Calculated properties

compound; symmetry; functional; mean density of states in a window of roughly ±0.4 eV centred on E_F [states/eV per atom]; degree of spin polarisation around E_F [%]; largest local spin magnetic moment μ_spin [μB]
Fe3Ge2NiZr3; P31m; HISS; 0.278; 11.75; 3.260